DFT results

HSE gives InNi2Au (I-4m2) a density of electronic states g(E) within roughly 0.2 eV on either side of the Fermi level of 0.344 states/eV per atom and a Fermi velocity averaged over the Fermi surface of 8.194 10⁵ m/s.